| Formula | Symmetry | System | Functional | Remark | Result |
|---|---|---|---|---|---|
| monoclinic HfO2 | - | complex of substitutional carbon on the oxygen site and substitutional tin on the hafnium site, O sublattice position coordinated by 4 Hf atoms, mean separation 2.20 Å, total spin magnetization 1 μB (charge state -1), 0 μB (charge state -2) | HISS | one charge is never the lowest (negative U); the host also self-traps holes; such barriers missed their lab check, and real ones can be far lower | hole capture barrier from Marcus theory (initial charge state -2) 1.69 eV |
| 4H-SiC | P63mc | Mg on Si's site next to Si on C's site, on the hexagonal site of Si and the quasi-cubic site of C, net spin 2 μB at charge +2 and 1 μB at charge +1, in a metastable form at charge +2 | r2SCAN | it has rearranged away from the named sites; one charge is never the lowest (negative U); such barriers missed their lab check, and real ones can be far lower | non-radiative electron-capture barrier by Marcus theory, starting from charge state +2 1.12 eV; ΔEb for hole capture, q = +1 (classical, from potential energy curves along the configuration coordinate) 0.01 eV; hole capture barrier from Marcus theory (initial charge state +1) 0.02 eV |
| diamond cubic Si | Fd-3m, #227 | complex of substitutional gold and substitutional tin, total magnetic moment 2 μB for q = +1 and 1 μB for q = 0 | HISS | the spin is unsure; the carrier changes its orbital on the way; such barriers missed their lab check, and real ones can be far lower | non-radiative electron-capture barrier by Marcus theory, starting from charge state +1 0.96 eV; hole capture barrier from Marcus theory (initial charge state 0) 0.13 eV |